[r²SCAN] triclinic NaUO2(AsO4) (P-1, No. 2): nearest neighbours (As–O) = 1.68 Å, nearest neighbours (U–O) = 1.79 Å, nearest neighbours (Na–O) = 2.28 Å
[r²SCAN] monoclinic Na2Tl2OsO6 (sodium thallium osmium oxide) (C2/m, No. 12): nearest neighbours (Os–O) = 1.85 Å, nearest neighbours (Na–O) = 2.37 Å, nearest neighbours (Tl–O) = 2.55 Å
[r²SCAN] monoclinic Zr3Ni2Ge4 (zirconium nickel germanide) (C2/m, No. 12): nearest neighbours (Ni–Ge) = 2.31 Å, nearest neighbours (Zr–Ni) = 2.79 Å, nearest neighbours (Zr–Ge) = 2.82 Å
[r²SCAN+rVV10] monoclinic Rb2Ce2VSe6 (rubidium cerium vanadium selenide) (C2/m, No. 12): nearest neighbours (V–Se) = 2.68 Å, nearest neighbours (Ce–Se) = 2.86 Å, nearest neighbours (Rb–Se) = 3.40 Å
[r²SCAN] monoclinic Sc-Pd-Au compound ScPd2Au8 (C2/m, No. 12): nearest neighbours (Au–Au) = 2.84 Å, nearest neighbours (Pd–Au) = 2.85 Å, nearest neighbours (Sc–Au) = 2.89 Å
[r²SCAN] monoclinic La-Au-In compound La8Au2In (C2/m, No. 12): nearest neighbours (La–Au) = 3.02 Å, nearest neighbours (La–In) = 3.48 Å
[r²SCAN] trigonal Co-Cu-In compound CoCu3In6 (P3m1, No. 156): nearest neighbours (Co–In) = 2.58 Å, nearest neighbours (Cu–In) = 2.64 Å
[r²SCAN] rhombohedral Sc2Cd2C (scandium cadmium carbide) (R-3m, No. 166): nearest neighbours (Sc–C) = 2.27 Å, nearest neighbours (Cd–Cd) = 3.10 Å
[r²SCAN] orthorhombic Mg-Ir-In compound Mg6IrIn2 (Immm, No. 71): nearest neighbours (Mg–Ir) = 2.80 Å, nearest neighbours (Mg–In) = 2.81 Å
[r²SCAN] tetragonal Mg-Au-In compound Mg3Au4In (P4/mmm, No. 123): nearest neighbours (Mg–Au) = 2.82 Å, nearest neighbours (Au–In) = 2.91 Å
[r²SCAN] TiPt7Ge2 (I4/mmm): nearest neighbours (Pt–Ge) = 2.52 Å, nearest neighbours (Pt–Pt) = 2.77 Å, nearest neighbours (Ti–Pt) = 2.77 Å
[r²SCAN+U] orthorhombic Cs5Fe3O6 (cesium iron oxide) (P212121, No. 19): nearest neighbours (Fe–O) = 1.83 Å, nearest neighbours (Cs–O) = 2.85 Å